Q: What does HSE06 ΔSCF on r2SCAN+rVV10 geometries give for a surface O atom (bonded to H and Si, and to Al of the adsorbate; donating an H bond to O; 0.1 Å below the adsorbate-free surface's top heavy atom) beside intact adsorbed AlMe3 on silanol-terminated α-quartz SiO2(0001) slab (geminal SiOH: 9.7 nm⁻²) (coverage 0.70 per nm²) (remark: its lab check passed, but had no case like this)?
A: The O 1s core-electron binding energy (CEBE) from the adsorbate-free substrate's vacuum level on a scale anchored to one measured line is 538.77 eV and the O 1s binding energy shift relative to the substrate peak is 0.79 eV.